Computed values

CaPdPtIn (#216) | r2SCAN | mean Bader charge (Ca): 1.35 e | mean Bader charge (Pd): -0.64 e | mean Bader charge (Pt): -1.24 e | mean Bader charge (In): 0.54 e
Mg6Pd2Zn (#164) | r2SCAN | absorption of a small sphere in water (400 to 700 nm): 17 μm²/μm³ | absorption of a small sphere in water (700 to 1350 nm): 3.6 μm²/μm³
Sc6Ge2AsS3 (#12) | r2SCAN | absorption of a small sphere in water (400 to 700 nm): 17 μm²/μm³ | absorption of a small sphere in water (700 to 1350 nm): 6.5 μm²/μm³
C22H29BO4 (P1) | HSE06 | calculated band gap: 4.04 eV
Ba2PdAuAl4 (#38) | r2SCAN | field gradient Vzz (Pd): 5.81 ×10²¹ V/m² | field gradient's asymmetry (Pd): 0.27 | quadrupole coupling size (Pd): 92.7 MHz | highest NQR line (Pd): 27.4 MHz
TaRuRhZn (F-43m) | r2SCAN | shear modulus: 114 GPa | Young's modulus: 297 GPa | Poisson ratio: 0.30 | density: 12.9 g/cm³ | hydrostatic bulk modulus: 247 GPa | universal anisotropy index: 0.12
V2O3(OH)2 (#12) | HSE06 | sizes of the largest moments within atomic spheres (V): 0.78 μB
SrRhSi2 (#63) | r2SCAN | formation energy: -0.71 eV per atom
ZrPt (#62) | r2SCAN | plasma frequency: 3.42 eV | rms Fermi velocity: 3.65 ×10⁵ m/s | resistivity times mean free path: 16.2 ×10⁻¹⁶ Ω m² | lowest plasma frequency: 2.94 eV | highest plasma frequency: 3.87 eV | resistivity times mean free path along best axis: 13.2 ×10⁻¹⁶ Ω m²
Sc8ZnGa2 (#12) | r2SCAN (remark: metallic, and in good metals electrons carry most of the heat) | bulk over shear modulus: 2.01 | longitudinal sound speed: 5.27 km/s | transverse sound speed: 2.88 km/s | mean sound speed: 3.21 km/s | Debye temperature: 343 K | minimum lattice thermal conductivity: 0.79 W/(m K)
Sc2Mg3Fe2 (#65) | r2SCAN | volume: 19.9 Å³ per atom
La2Pt4AgSi3 (#115) | r2SCAN | width of hyperbolic range: 0.00 eV | mean interband ε2 from 800 to 2500 nm: 32